{"compound": "tetragonal Fe₆Mn₂Ta", "space_group": "I4₁/amd, No. 141", "method": "DFT-r2SCAN", "gain of a non-collinear order over the lowest collinear one [meV per magnetic atom]": 0.0, "gain of a non-collinear order with the crystal held [meV per magnetic atom]": 0.0, "gain of a non-coplanar order over the lowest flat or collinear one [meV per magnetic atom]": 0.0, "gain of the lowest order found, collinear or not, over the try's own [meV per magnetic atom]": 0.0, "net moment per magnetic atom with spins free to turn [μB]": 2.43, "magnetisation with spins free to turn [T]": 1.97}
{"compound": "Sr8ScAl3Ru4O24", "space_group": "Pm-3m", "method": "r²SCAN+U", "gain of a non-collinear order over the lowest collinear one [meV per magnetic atom]": 2.6, "gain of a non-collinear order with the crystal held [meV per magnetic atom]": 2.6, "gain of a non-coplanar order over the lowest flat or collinear one [meV per magnetic atom]": 0.8, "gain of the lowest order found, collinear or not, over the try's own [meV per magnetic atom]": 4.4, "angle between the nearest spins that lie on no one line [°]": 112, "net moment per magnetic atom with spins free to turn [μB]": 0.11}
{"compound": "cubic AlCr₃S₄", "space_group": "Pm-3m, No. 221", "method": "DFT (LDA)", "gain of a non-collinear order over the lowest collinear one [meV per magnetic atom]": 15.9, "gain of a non-collinear order with the crystal held [meV per magnetic atom]": 15.8, "gain of a non-coplanar order over the lowest flat or collinear one [meV per magnetic atom]": 0.0, "gain of the lowest order found, collinear or not, over the try's own [meV per magnetic atom]": 15.9, "angle between the nearest spins that lie on no one line [°]": 120, "net moment per magnetic atom with spins free to turn [μB]": 0.00}
{"compound": "trigonal As₂CuFeMg", "space_group": "P3m1, No. 156", "method": "DFT-r2SCAN", "gain of a non-collinear order over the lowest collinear one [meV per magnetic atom]": 9.1, "gain of a non-collinear order with the crystal held [meV per magnetic atom]": 17.9, "gain of a non-coplanar order over the lowest flat or collinear one [meV per magnetic atom]": 0.0, "gain of the lowest order found, collinear or not, over the try's own [meV per magnetic atom]": 9.1, "angle between the nearest spins that lie on no one line [°]": 120, "net moment per magnetic atom with spins free to turn [μB]": 0.00}
{"compound": "triclinic Ag₁₁AlF₃₉Fe₃Mg₁₁O₃", "space_group": "P1, No. 1", "method": "DFT-r2SCAN", "gain of a non-collinear order over the lowest collinear one [meV per magnetic atom]": 21.3, "gain of a non-collinear order with the crystal held [meV per magnetic atom]": 16.8, "gain of a non-coplanar order over the lowest flat or collinear one [meV per magnetic atom]": 0.0, "gain of the lowest order found, collinear or not, over the try's own [meV per magnetic atom]": 21.3, "angle between the nearest spins that lie on no one line [°]": 121, "lead of the lowest order, collinear or not, over parallel spins [meV per magnetic atom]": 338}
{"compound": "FePd2Al3", "space_group": "P-3m1", "method": "DFT-r2SCAN", "gain of a non-collinear order over the lowest collinear one [meV per magnetic atom]": 11.2, "gain of a non-collinear order with the crystal held [meV per magnetic atom]": 11.3, "gain of a non-coplanar order over the lowest flat or collinear one [meV per magnetic atom]": 0.0, "gain of the lowest order found, collinear or not, over the try's own [meV per magnetic atom]": 18.3, "angle between the nearest spins that lie on no one line [°]": 120, "net moment per magnetic atom with spins free to turn [μB]": 0.00}
{"compound": "tetragonal AlGeMn₂", "space_group": "P4/mmm, No. 123", "method": "DFT-r2SCAN", "gain of a non-collinear order over the lowest collinear one [meV per magnetic atom]": 58.3, "gain of a non-collinear order with the crystal held [meV per magnetic atom]": 52.5, "gain of a non-coplanar order over the lowest flat or collinear one [meV per magnetic atom]": 0.0, "gain of the lowest order found, collinear or not, over the try's own [meV per magnetic atom]": 58.3, "angle between the nearest spins that lie on no one line [°]": 86, "net moment per magnetic atom with spins free to turn [μB]": 0.00}
{"compound": "hexagonal Mn₃Ru₃Sn₂", "space_group": "P-6m2, No. 187", "method": "DFT-r2SCAN", "gain of a non-collinear order over the lowest collinear one [meV per magnetic atom]": 9.4, "gain of a non-collinear order with the crystal held [meV per magnetic atom]": 12.7, "gain of a non-coplanar order over the lowest flat or collinear one [meV per magnetic atom]": 0.0, "gain of the lowest order found, collinear or not, over the try's own [meV per magnetic atom]": 9.4, "angle between the nearest spins that lie on no one line [°]": 119, "net moment per magnetic atom with spins free to turn [μB]": 0.69}
{"compound": "tetragonal GaGeMn₂", "space_group": "I4mm, No. 107", "method": "DFT-r2SCAN", "gain of a non-collinear order over the lowest collinear one [meV per magnetic atom]": 53.3, "gain of a non-collinear order with the crystal held [meV per magnetic atom]": 35.7, "gain of a non-coplanar order over the lowest flat or collinear one [meV per magnetic atom]": 0.0, "gain of the lowest order found, collinear or not, over the try's own [meV per magnetic atom]": 53.3, "angle between the nearest spins that lie on no one line [°]": 112, "net moment per magnetic atom with spins free to turn [μB]": 0.00}
{"compound": "Fe3CrO6", "space_group": "Ia-3", "method": "r²SCAN+U", "gain of a non-collinear order over the lowest collinear one [meV per magnetic atom]": 4.9, "gain of a non-collinear order with the crystal held [meV per magnetic atom]": 6.8, "gain of a non-coplanar order over the lowest flat or collinear one [meV per magnetic atom]": 1.6, "gain of the lowest order found, collinear or not, over the try's own [meV per magnetic atom]": 4.9, "angle between the nearest spins that lie on no one line [°]": 144, "net moment per magnetic atom with spins free to turn [μB]": 0.00}
{"compound": "tetragonal Be₂GaMnNi₄", "space_group": "P4/mmm, No. 123", "method": "DFT (LDA)", "gain of a non-collinear order over the lowest collinear one [meV per magnetic atom]": 0.0, "gain of a non-collinear order with the crystal held [meV per magnetic atom]": 0.0, "gain of a non-coplanar order over the lowest flat or collinear one [meV per magnetic atom]": 0.0, "gain of the lowest order found, collinear or not, over the try's own [meV per magnetic atom]": 0.0, "net moment per magnetic atom with spins free to turn [μB]": 0.00, "magnetisation with spins free to turn [T]": 0.00}
{"compound": "rhombohedral Cu₃GaO₁₂Tc₃Y", "space_group": "R-3, No. 148", "method": "r²SCAN+U", "gain of a non-collinear order over the lowest collinear one [meV per magnetic atom]": 10.2, "gain of a non-collinear order with the crystal held [meV per magnetic atom]": 7.3, "gain of a non-coplanar order over the lowest flat or collinear one [meV per magnetic atom]": 0.0, "gain of the lowest order found, collinear or not, over the try's own [meV per magnetic atom]": 10.2, "angle between the nearest spins that lie on no one line [°]": 130, "net moment per magnetic atom with spins free to turn [μB]": 0.45}
{"compound": "orthorhombic CdGeMnO₄", "space_group": "Pnma, No. 62", "method": "r²SCAN+U+rVV10", "gain of a non-collinear order over the lowest collinear one [meV per magnetic atom]": 0.0, "gain of a non-collinear order with the crystal held [meV per magnetic atom]": 0.0, "gain of a non-coplanar order over the lowest flat or collinear one [meV per magnetic atom]": 0.0, "gain of the lowest order found, collinear or not, over the try's own [meV per magnetic atom]": 0.0, "net moment per magnetic atom with spins free to turn [μB]": 0.00, "magnetisation with spins free to turn [T]": 0.00}
{"compound": "cubic CaCu₃Ni₂O₁₂W₂", "space_group": "Pn-3, No. 201", "method": "r²SCAN+U", "gain of a non-collinear order over the lowest collinear one [meV per magnetic atom]": 0.5, "gain of a non-collinear order with the crystal held [meV per magnetic atom]": 0.5, "gain of a non-coplanar order over the lowest flat or collinear one [meV per magnetic atom]": 0.0, "gain of the lowest order found, collinear or not, over the try's own [meV per magnetic atom]": 0.5, "angle between the nearest spins that lie on no one line [°]": 55, "net moment per magnetic atom with spins free to turn [μB]": 0.00}
{"compound": "Ta4Mn5CoAl2", "space_group": "C2/m", "method": "DFT-r2SCAN", "gain of a non-collinear order over the lowest collinear one [meV per magnetic atom]": 0.0, "gain of a non-collinear order with the crystal held [meV per magnetic atom]": 0.0, "gain of a non-coplanar order over the lowest flat or collinear one [meV per magnetic atom]": 0.0, "gain of the lowest order found, collinear or not, over the try's own [meV per magnetic atom]": 0.0, "net moment per magnetic atom with spins free to turn [μB]": 0.52, "magnetisation with spins free to turn [T]": 0.21}
{"compound": "hexagonal C₂Mn₃N", "space_group": "P-6m2, No. 187", "method": "DFT-r2SCAN", "gain of a non-collinear order over the lowest collinear one [meV per magnetic atom]": 24.4, "gain of a non-collinear order with the crystal held [meV per magnetic atom]": 31.0, "gain of a non-coplanar order over the lowest flat or collinear one [meV per magnetic atom]": 0.0, "gain of the lowest order found, collinear or not, over the try's own [meV per magnetic atom]": 29.4, "angle between the nearest spins that lie on no one line [°]": 120, "net moment per magnetic atom with spins free to turn [μB]": 0.00}